DFT (r2SCAN) run on BaMgSn [Pnma] finished: elastic constant (C11) = 73.7 GPa, elastic constant (C12) = 17.4 GPa, elastic constant (C13) = 20.6 GPa, elastic constant (C22) = 70.5 GPa, elastic constant (C23) = 28.7 GPa, elastic constant (C33) = 40.2 GPa
DFT (r2SCAN) run on HfTiAg [#129] finished: electrons per atom (filled shells, Hf 5d) = 3.1, band centre from the Fermi level (filled shells, Hf 5d) = -1.78 eV, electrons per atom (filled shells, Ti 3d) = 2.9, band centre from the Fermi level (filled shells, Ti 3d) = -1.19 eV, electrons per atom (filled shells, Ag 4d) = 9.7, band centre from the Fermi level (filled shells, Ag 4d) = -5.45 eV
r2SCAN+rVV10 run on Ca3Ag4Bi4 [#71] finished: interband ε2 (0.5 eV) = 13, interband ε2 (0.75 eV) = 7.9, interband ε2 (1 eV) = 9.0, interband ε2 (1.25 eV) = 12, interband ε2 (1.5 eV) = 13, interband ε2 (2 eV) = 18
DFT (r2SCAN) run on CsK2ScF6 [P21/c] finished: mean Bader basin volume (Cs) = 36.4 Å³, mean Bader basin volume (K) = 19.9 Å³, mean Bader basin volume (Sc) = 8.1 Å³, mean Bader basin volume (F) = 17.4 Å³